First-principles data

HSE gives Pt migration by the interstitial mechanism in Ga2O3 (space group C2/m) (β-phase, charge 0) a migration barrier along [0 1 0] of 0.92 eV.

CCSD(T) embedded in RPA+ predicts that vacancy-assisted diffusion of substitutional germanium on indium sites in indium oxide (In<sub>2</sub>O<sub>3</sub>) (bixbyite, doubly negative) (remark: this method missed its lab check) has a migration energy for three-dimensional diffusion of 2.20 eV.

HSE predicts that Pt migration by the interstitial mechanism in SiGe (ordered zinc-blende, charge 0) has a migration energy for three-dimensional diffusion of 0.53 eV.

HSE gives vacancy-assisted diffusion of substitutional arsenic on nitrogen sites in BN (space group F-43m) (zinc-blende, singly positive) a migration barrier in all three dimensions of 7.22 eV and a highest solute-jump saddle-point energy E<sub>sp</sub> of 4.68 eV.

r²SCAN predicts that diffusion of interstitial oxygen in ordered In<sub>0.5</sub>Ga<sub>0.5</sub>As (space group P-4m2) (ordered zinc-blende, net charge 0) has an energy barrier for migration within the (0 0 1) plane of 1.51 eV and an upper bound for the barrier height of long-range 3-D migration of 2.14 eV.

HSE gives diffusion of interstitial ruthenium in yttrium aluminum oxide (Y<sub>3</sub>Al<sub>5</sub>O<sub>12</sub>) (space group Ia-3d) (garnet, net charge +4, unpaired electrons: 2) (remark: In r2SCAN a form with the displaced host atom further from the guest, or the host further rearranged, lies up to 0.2 eV below the lowest compact form) a migration barrier in all three dimensions of 1.70 eV.

r2SCAN on a learned potential's paths gives yttrium vacancy diffusion in yttrium carbide (Y<sub>3</sub>C<sub>4</sub>) (space group P4/mnc) (path: the easiest) a migration energy barrier of 1.56 eV.

CCSD(T) embedded in RPA+ gives diffusion of interstitial gallium in indium phosphide (InP) (zinc-blende, singly positive) (remark: The region's orbitals weren't clearly set apart from the rest in both structures, so the two regions may not be alike) a migration energy for three-dimensional diffusion of 1.08 eV.